DFT results

When anatase-type TiO2 with Ti-site co-doping by 1 Sc and 1 Ta per 8 formula units (lowest arrangement found, stress-free, space group P-42m, the ideal anatase cell's axes a ≤ b, single domain at 0 K and fixed strain) is calculated with DFT (PBEsol) (remark: the same calculation in r2SCAN+rVV10 missed its lab check), the average total (electronic + ionic) dielectric constant is 82.3, the ε_a(0) is 112, the ε_b(0) is 112 and the static permittivity ε_c is 22.8.
When the gas-phase dissociative ionization e⁻ + Mo(NtBu)2(NMe2) → Mo(NtBu)2 + NMe2⁺ + 2 e⁻ is calculated with ωB97M-V//ωB97X-D3(BJ) (remark: not checked against measurements; a ground state's spin is unsure; the ion is taken intact, though it has a lower isomer), the thermochemical threshold at 0 K is 12.44 eV.
When an isolated neutral Fe–Kr atom pair (lowest electronic state found, classical scattering by the repulsive part of the potential, by centre-of-mass energy) is calculated with scalar-relativistic CCSD(T) (remark: not checked against measurements; less sure, as one determinant describes the pair poorly), the transport cross section at 100 eV is 3.86 Å², the transport cross section at 300 eV is 2.38 Å², the transport cross section at 1000 eV is 1.29 Å² and the transport cross section at 3000 eV is 0.650 Å².
When O at the coincidence interface of Rh(111) with Ti-terminated TiN(111) (one solute atom per 1.00 nm², matched at 16:13 surface cells, rotated by 13.9°, TiN strained by -0.4% and -0.4%) is calculated with RPBE (remark: not checked against measurements; an idealized interface, with no sites tried inside the TiN), the lowest segregation energy, referenced to an interstitial site in bulk Rh (negative values favour segregation) is -2.61 eV.
When the reaction O-Hf(NEtMe)3* + AcOH → O-Hf(NEtMe)2(OAc)* + HNEtMe (co-reactant's ligand exchange; following O-H* + Hf(NEtMe)4 → O-Hf(NEtMe)3* + HNEtMe; the grafted Hf is bonded to one O and one OH of the surface) on OH-terminated α-cristobalite SiO2(101), 4.9 single SiOH/nm² (1.63 nm² cell) is calculated with RPBE//r2SCAN+rVV10 (remark: r2SCAN+rVV10 missed its lab check on barriers; a higher saddle may lie on the way; the saddle may be that of another motion), the barrier height referenced to the adsorbed state is 0.74 eV and the energy of the transition state above the separated reactants is 0.52 eV.
When La replacing Sn in cassiterite (tin dioxide) is calculated with HSE06 hybrid DFT (remark: less sure for a partly filled d or f shell; a lower state may be missing; the host's gap may be too narrow; not checked against measurements), the (0/-) thermodynamic transition level above the valence band edge is 0.61 eV and the (0/-) thermodynamic transition level below the conduction band edge is 2.26 eV.
When hexagonal Au5Rb in P6/mmm (r2SCAN structure) is calculated with r2SCAN meta-GGA, the ρλ along the a axis at constant λ is 23.2 ×10⁻¹⁶ Ω m², the ρλ along the c axis at constant λ is 14.1 ×10⁻¹⁶ Ω m² and the resistivity scaling figure of merit ρλ (constant-λ approximation, from orientation-averaged σ) is 19.1 ×10⁻¹⁶ Ω m².
We ran scalar-relativistic r2SCAN on an isolated neutral Cl–Hg atom pair (lowest electronic state found, head-on collision, by centre-of-mass energy) (remark: not checked against measurements) and found that its internuclear separation at closest approach for E = 1 eV is 1.907 Å, its internuclear separation at closest approach for E = 3 eV is 1.798 Å, its internuclear separation at closest approach for E = 10 eV is 1.603 Å, its internuclear separation at closest approach for E = 30 eV is 1.372 Å, its internuclear separation at closest approach for E = 100 eV is 1.091 Å and its internuclear separation at closest approach for E = 300 eV is 0.852 Å.
We ran HISS on C on O's site next to interstitial H in monoclinic HfO2 in P21/c (on the O site with 3 Hf neighbours at a mean 2.08 Å, net spin 0 μB at charge +3 and 1 μB at charge +2, in a metastable form at charge +3) (remark: it has rearranged away from the named sites; one charge is never the lowest (negative U); the carrier changes its orbital on the way; one vibration describes it poorly; the host also self-traps holes; such barriers missed their lab check, and real ones can be far lower) and found that its classical thermal barrier for hole capture from the 1D configuration-coordinate model, starting charge state +2 is 0.20 eV.
When the gas-phase ion-pair formation e⁻ + SiF2(NEtMe) → SiF2⁻ + NEtMe⁺ (rearranged) + e⁻ is calculated with r2SCAN-D4//ωB97X-D3(BJ) (remark: not checked against measurements), the thermochemical threshold at 0 K is 7.01 eV.
We ran CCSD(T)//ωB97X-D3(BJ) on the gas-phase dissociative ionization e⁻ + SnH2(thf) → SnH2 + THF⁺ + 2 e⁻ (thf: tetrahydrofuran) (remark: not checked against measurements) and found that its thermochemical threshold at 0 K is 10.15 eV.
We ran optB88-vdW//rev-vdW-DF2 on the reaction CH2NH* → CH2* + NH* on Pt(111) (remark: not checked against measurements) and found that its surface reaction energy ΔE, each adsorbate in its own cell is 0.11 eV.
We ran r2SCAN+rVV10 on BuPO3H2 adsorbed on amorphous Si2N2O with 1.7 NH2, 3.4 OH and 3.4 NH per nm² (coverage 0.85 per nm², intact) (remark: one small patch, and a learned potential made the glass; the surface is metastable, as it has a lower form) and found that its net charge of the adsorbed species by Bader partitioning is -0.02 e and its change in vacuum level on adsorption is -0.29 eV.
We ran r2SCAN meta-GGA on tetragonal P42/nmc ZrO2 with Ce substituting 37.5% of the cations (stress-free, one quasi-random Zr20Ce12O64 cell) (remark: not checked against measurements; the tetragonal cell is distorted, and is tetragonal only on average) and found that its average high-frequency dielectric constant ε_∞ is 5.81.
When an In atom (bonded to 6 O at 2.12 to 2.28 Å) in amorphous InGaZnO4 quenched at 3 K/ps (defect-free, quenched sample 2) is calculated with r2SCAN with semicore states (remark: such values missed their lab check, which had only other elements; a learned potential made the glass; the sign means little, as η is near 1), the ¹¹⁵In quadrupolar coupling constant C_Q is 156 MHz.
When a Zn atom (bonded to 4 O at 1.91 to 2.03 Å) in amorphous In-Ga-Zn oxide (In:Ga:Zn = 2:1:2) (defect-free, quenched sample 3) is calculated with HSE06 on r2SCAN geometries (remark: such values missed their lab check; a learned potential made the glass), the ⁶⁷Zn quadrupolar coupling constant C_Q is 8.5 MHz.
When the gas-phase dissociative ionization e⁻ + AsH(iPr) → As(iPr) + H⁺ + 2 e⁻ is calculated with ωB97M-V//ωB97X-D3(BJ) (remark: not checked against measurements), the thermochemical threshold at 0 K is 16.38 eV.
When polar Pca2₁ HfO2 containing Y on 6.25% of cation sites together with compensating O-site vacancies on 1.56% of O sites ((111) film at 0% biaxial strain, one quasi-random Hf30Y2O63 cell, single domain, axis 1 the long one and 3 along the polarization as counted from fluorite) is calculated with DFT (PBEsol) (remark: not checked against measurements), the stiffness tensor element c11 is 371 GPa, the stiffness tensor element c22 is 381 GPa, the stiffness tensor element c33 is 378 GPa, the stiffness tensor element c23 is 128 GPa, the stiffness tensor element c13 is 117 GPa and the stiffness tensor element c12 is 149 GPa.
When an As dangling bond with one As, one Ga and one In back-bond near the Al2O3/As-terminated In0.5Ga0.5As(001) interface (1.3 Å into the In0.5Ga0.5As from interface 1, the upper As-terminated (001) face of In0.5Ga0.5As against Al2O3, total charge 0, reaction: As-H → bare As + H in a nearby bond) is calculated with HSE06 hybrid DFT (remark: one path at one site in one model; the bonds that change differ from those named; not checked against measurements), the energy of the final state relative to the initial state is 0.44 eV.
We ran r2SCAN meta-GGA on a Si-site vacancy in zinc-blende Si0.5Ge0.5 in F-43m (an ordered alloy, net spin 1 μB at charge +1 and 0 μB at charge 0) (remark: the spin is unsure; such values missed their lab check) and found that its effective phonon energy at charge +1, +1/0 configuration coordinate is 9 meV, its reorganisation energy λ for q = 0, starting at the q = +1 equilibrium geometry is 0.09 eV, its Huang–Rhys factor in charge state 0, starting from the geometry of charge state +1 is 10, its effective phonon energy at charge 0, +1/0 configuration coordinate is 8 meV and its free-to-bound emission linewidth at 0 K (electron capture in charge state +1) is 0.03 eV.
We ran PBEsol on r2SCAN+rVV10 geometries on a Pca2_1 Hf0.5Zr0.5O2 (110) slab in vacuum (8 cation layers) (polar axis c, Hf and Zr in alternate planes, with 2 × (O replaced by 2 F) on each face per 37 Å² cell) (remark: not checked against measurements) and found that its E_surf (mean of both faces, relative to the crystal and free HF and H2O at 0 K) is -0.44 J m⁻², its energy with respect to the bulk monoclinic (P21/c) phase and isolated HF and H2O molecules at 0 K is -70.3 meV per cation, its bulk energy difference ΔE, parent phase minus monoclinic (P21/c) phase is 55.8 meV per cation, its reaction energy relative to the bare film per O replaced by 2 F, consuming HF and releasing H2O (negative if favorable) is -2.332 eV and its magnitude of the vacuum-level offset between the two faces is 0.01 eV.
When the reaction AlH(hfac)* → AlH* + hfac* on Al-terminated θ-CuAl2(001) (hfac: hexafluoroacetylacetonate) is calculated with r2SCAN+rVV10//rev-vdW-DF2 (remark: this method puts whole depositions too far uphill; the surface itself rearranges), the surface reaction energy ΔE, each adsorbate in its own cell is 0.20 eV.
When HfO2 (Pca2₁) doped with Si at 6.25% of the cation sublattice (clamped to the polar phase's (111) plane at 0% biaxial strain, in its own lowest orientation, one quasi-random Hf30Si2O64 cell) is calculated with DFT (PBEsol) (remark: not checked against measurements), the pseudocubic lattice parameter, shortest axis is 4.978 Å, the intermediate axis length of the pseudocubic unit cell is 5.006 Å and the longest edge of the pseudocubic cell is 5.278 Å.
We ran HSE06 hybrid DFT on B on Si's site next to a vacancy of Si in diamond cubic Si in Fd-3m (charge 0, spin 1/2, about Cs symmetry, nucleus: B with 3 Si at 2.03 to 2.04 Å, part of the defect, 4.37 Å from the atom with the most spin) (remark: in a test radical the isotropic part was over 25% off the all-electron value) and found that its a_iso(¹¹B) is 0.75 MHz and its ¹¹B anisotropic hyperfine constant b (A∥ = a + 2b) is 0.57 MHz.